We ran PET-OMat-S (machine-learned potential) on rhombohedral AgInSc4Zn2 [R-3m] and found that its bulk modulus B_0 is 72 GPa. We ran PET-OMAD-S (machine-learned potential) on KTlBa2Br6 [R3] and found that its bulk modulus B_0 is 15 GPa. When monoclinic Cd3Pb3Se2Te4 [Cm] is calculated with MACE-MPA-0 (machine-learned potential), the bulk modulus B_0 is 17 GPa. When NaIn4I5 [R-3m] is calculated with DFT-HSE06, the bulk modulus B_0 is 14 GPa. We ran DFT-PBEsol on orthorhombic AlB4Mn2Ta [Pmmm] and found that its bulk modulus B_0 is 229 GPa. When rhombohedral GeNiO3 [R-3] (R-3 configuration, 62% heteroatomic pairs) is calculated with PET-OMat-S (machine-learned potential) (remark: not the ground state), the bulk modulus B_0 is 159 GPa. When orthorhombic KRbS [Pnma] is calculated with DFT-PBEsol, the bulk modulus B_0 is 20 GPa. We ran SevenNet-0 (machine-learned potential) on W4V3 [R-3m] and found that its bulk modulus B_0 is 274 GPa. When rhombohedral Cl3InK [R-3] is calculated with SevenNet-l3i5 (machine-learned potential), the bulk modulus B_0 is 15 GPa. When rhombohedral CuFe3Ni3 [R3m] is calculated with SevenNet-0 (machine-learned potential), the bulk modulus B_0 is 151 GPa. When 9R-BaGeO3 [R-3m] is calculated with SevenNet-0 (machine-learned potential), the bulk modulus B_0 is 103 GPa. When hexagonal MgS2Zr [P63/mmc] (in the unit cell of MgZrSe2) is calculated with DFT-r2SCAN, the bulk modulus B_0 is 57 GPa.